First-principles data

Crystal & Space group & Method & Result \\
\hline
C$_8$H$_{10}$N$_2$O$_3$ & No. 9 & HSE06 & calculated least direct gap 3.60 eV; calculated band gap with spin-orbit coupling 3.60 eV \\
Rb$_3$K$_3$CaBr$_8$ & No. 166 & r2SCAN+rVV10 & calculated least direct gap 5.04 eV \\